formula	symmetry	system	method	remark	surface energy γ [J m⁻²]
WIr(110)	P4/mmm, #123	5.8 Å thick film	HSE06	doubtful: it includes the strain energy of another functional's geometry	3.98
CoPdNi2	R3m	(11-20) surface, 5.1 Å film	PET-OMat-S (machine-learned potential)	-	1.99
CuSnSb<sub>2</sub>(110)	I-42d, #122	4.3 Å thick film	PBEsol	-	0.46
Sc<sub>3</sub>GeTe<sub>2</sub>(010)	C2/c, #15	18.1 Å thick film	PBEsol	-	1.41